AgLuTe2(100) slab in P-421m, no. 113, 10.3 Å thick film by AM05 (remark: doubtful: it includes the strain energy of another functional's geometry) → surface energy 0.46 J/m2
NaGeBiTe3(11-20) slab in P3m1, no. 156, 8.6 Å thick film by DFT-HSE06 → surface energy 0.22 J/m2
CuAg8(001) slab in P-1, no. 2, 12.2 Å thick film by r²SCAN+D3(BJ)-ATM (remark: doubtful: it includes the strain energy of another functional's geometry) → surface energy 1.29 J/m2
CoFe2B2(101) slab in P4/mbm, no. 127, 6.3 Å thick film by BEEF-vdW (remark: doubtful: it includes the strain energy of another functional's geometry) → surface energy 2.92 J/m2
In2KClBr2(110) slab in I4/mmm, no. 139, 6.4 Å thick film by DFT-PBEsol → surface energy 0.07 J/m2
In3ZnBa(100) slab in I4mm, no. 107, 7.1 Å thick film by PET-OMat-S (machine-learned potential) → surface energy 0.52 J/m2
ScTlGeCl6 in P312, (11-20) surface, 10.0 Å film by PET-OMat-S (machine-learned potential) → surface energy 0.13 J/m2
SnPt3Sc2(10-10) slab in P-3m1, no. 164, 4.0 Å thick film by DFT-r2SCAN → surface energy 1.32 J/m2
Ir2O2F3 in C2/c, (110) surface, 8.7 Å film by DFT-r2SCAN → surface energy 1.73 J/m2
Fe2Si(10-10) slab in P-62m, no. 189, 22.2 Å thick film by PET-OMat-S (machine-learned potential) → surface energy 2.18 J/m2
NbYN2(010) slab in Pnma, no. 62, 8.1 Å thick film by DFT-PBEsol → surface energy 2.27 J/m2
GdTaO4 in P2/c, (010) surface, 10.9 Å film by SevenNet-0 (machine-learned potential) → surface energy 0.62 J/m2